Crystal	Space group	System	Functional	Remark	log₁₀ ceq (dissolved C atoms per host atom, T = 100 °C)	log₁₀ ceq (dissolved C atoms per host atom, T = 400 °C)	log₁₀ ceq (dissolved C atoms per host atom, T = 800 °C)
titanium	#194	C interstitial (Cᵢ), under 1 bar each of CH4 and H2, if no compound forms	r²SCAN	this method missed its lab check on heats of solution; beyond the dilute limit, so only a formal value	18.7	12.7	10.1